{"formula": "intermetallic MnPd₃Zn₁₂", "sg": "P4/mmm, tetragonal", "case": "(001) face", "xc": "r2SCAN", "surface energy per unit area [J m⁻²]": 1.4}
{"formula": "Ti2GaC MAX phase", "sg": "P63/mmc", "case": "(20-21) surface", "xc": "r2SCAN", "surface energy per unit area [J m⁻²]": 2.1}
{"formula": "Ca₂ZnGe₃ (calcium zinc germanide)", "sg": "Fddd, orthorhombic", "case": "(011) face", "xc": "r2SCAN", "surface energy per unit area [J m⁻²]": 0.6}
{"formula": "PON₉", "sg": "P2₁/c, monoclinic", "case": "(120) face", "xc": "r2SCAN+rVV10", "surface energy per unit area [J m⁻²]": 0.2}
{"formula": "intermetallic FePd₁₅Sn₄", "sg": "P4/mmm, tetragonal", "case": "(001) face", "xc": "r2SCAN", "surface energy per unit area [J m⁻²]": 1.5}
{"formula": "cubic GeTe", "sg": "Fm-3m", "case": "(111) surface", "xc": "r2SCAN+rVV10", "surface energy per unit area [J m⁻²]": 0.4}
{"formula": "BaAs2", "sg": "Pc", "case": "(010) surface", "xc": "r2SCAN", "surface energy per unit area [J m⁻²]": 0.5}
{"formula": "BaCa2MgSi2O8", "sg": "P-3", "case": "(01-11) surface", "xc": "r2SCAN", "surface energy per unit area [J m⁻²]": 1.1}
{"formula": "Zr4TiN5", "sg": "I4/m", "case": "(310) surface", "xc": "r2SCAN", "surface energy per unit area [J m⁻²]": 1.5}
{"formula": "Pb₂ZrTiO₆ (lead zirconium titanium oxide)", "sg": "P4mm, tetragonal", "case": "(110) face", "xc": "r2SCAN", "surface energy per unit area [J m⁻²]": 0.9}
{"formula": "B2 TiOs", "sg": "Pm-3m", "case": "(211) surface", "xc": "r2SCAN", "surface energy per unit area [J m⁻²]": 3.4}
{"formula": "NdMg₂FeO₆ (neodymium magnesium iron oxide)", "sg": "Pc, monoclinic", "case": "(113̄) face", "xc": "r2SCAN+U", "remark": "may be polar", "surface energy per unit area [J m⁻²]": 1.2}
{"formula": "Li₄CdO₃ (lithium cadmium oxide)", "sg": "Imm2, orthorhombic", "case": "(101) face", "xc": "r2SCAN", "remark": "may be polar", "surface energy per unit area [J m⁻²]": 0.8}
{"formula": "LaBi₂O₄Br", "sg": "P2₁/c, monoclinic", "case": "(100) face", "xc": "r2SCAN", "surface energy per unit area [J m⁻²]": 0.3}
{"formula": "KNaS2O7", "sg": "P-1", "case": "(01-1) surface", "xc": "r2SCAN+rVV10", "surface energy per unit area [J m⁻²]": 0.3}
{"formula": "ThRuSi₃ (thorium ruthenium silicide)", "sg": "I4mm, tetragonal", "case": "(112) face", "xc": "r2SCAN", "surface energy per unit area [J m⁻²]": 1.5}
{"formula": "MgVO₃ (magnesium vanadium oxide)", "sg": "Cmcm, orthorhombic", "case": "(110) face", "xc": "r2SCAN", "surface energy per unit area [J m⁻²]": 1.0}
{"formula": "Hf₃Se (hafnium selenide)", "sg": "Cmcm, orthorhombic", "case": "(131) face", "xc": "r2SCAN", "surface energy per unit area [J m⁻²]": 1.6}
{"formula": "TiTa₂C₃ (titanium tantalum carbide)", "sg": "Immm, orthorhombic", "case": "(103) face", "xc": "r2SCAN", "surface energy per unit area [J m⁻²]": 1.8}
{"formula": "intermetallic Sc₂Au", "sg": "Pnma, orthorhombic", "case": "(201) face", "xc": "r2SCAN", "surface energy per unit area [J m⁻²]": 1.5}
{"formula": "Cs₂CoSe₂ (cesium cobalt selenide)", "sg": "Ibam, orthorhombic", "case": "(011) face", "xc": "r2SCAN", "surface energy per unit area [J m⁻²]": 0.3}
{"formula": "Y6VO12", "sg": "R-3", "case": "(21-31) surface", "xc": "r2SCAN", "surface energy per unit area [J m⁻²]": 0.7}
{"formula": "ZnAlAsS", "sg": "R3m, rhombohedral", "case": "(112̄0) face", "xc": "r2SCAN", "surface energy per unit area [J m⁻²]": 0.7}
{"formula": "POBr₂F", "sg": "P2₁/c, monoclinic", "case": "(001) face", "xc": "r2SCAN+rVV10", "remark": "perhaps lowered by a distortion", "surface energy per unit area [J m⁻²]": 0.1}
{"formula": "Cd₅TeS₄", "sg": "I4̄, tetragonal", "case": "(210) face", "xc": "r2SCAN+rVV10", "surface energy per unit area [J m⁻²]": 0.5}
{"formula": "intermetallic MnAl₃", "sg": "P4₂/mnm, tetragonal", "case": "(111) face", "xc": "r2SCAN", "surface energy per unit area [J m⁻²]": 1.5}
{"formula": "Ni₂O(SO₄)", "sg": "C2/m, monoclinic", "case": "(101̄) face", "xc": "r2SCAN+U", "surface energy per unit area [J m⁻²]": 0.7}
{"formula": "α-Fe₂O₃", "case": "(101̄7) face", "xc": "r2SCAN", "surface energy per unit area [J m⁻²]": 1.4, "lab value": "Fe2O3 (R-3c): mean surface energy = 1.35 J/m² (300 K)"}
{"formula": "Rb₂NaInF₆ (rubidium sodium indium fluoride)", "sg": "Fm3̄m, cubic", "case": "(100) face", "xc": "r2SCAN", "surface energy per unit area [J m⁻²]": 0.5}
{"formula": "ZnRuO₄ (zinc ruthenium oxide)", "sg": "P2/c, monoclinic", "case": "(111̄) face", "xc": "r2SCAN", "surface energy per unit area [J m⁻²]": 0.7}
{"formula": "rock-salt ScSe", "sg": "Fm-3m", "case": "(100) surface", "xc": "r2SCAN", "surface energy per unit area [J m⁻²]": 0.4}
{"formula": "8H-SiC", "case": "(112̄0) face", "xc": "r2SCAN", "surface energy per unit area [J m⁻²]": 3.1, "lab value": "SiC (phase not stated): mean surface energy = 2.8 J/m² (ceramic)"}